Q: What does HSE06 give for the germanium-vacancy pair (GeZr–VO) in monoclinic zirconium oxide (charge -1, spin 1/2, on the O site with 3 Zr at a mean 2.09 Å, about C1 symmetry, nucleus: Zr with 6 O at 2.04 to 2.28 Å, 2.89 Å from the atom with the most spin) (remark: the isotropic part lacks core polarization)?
A: The axial ⁹¹Zr hyperfine coupling b (A∥ = a + 2b) is -10.8 MHz.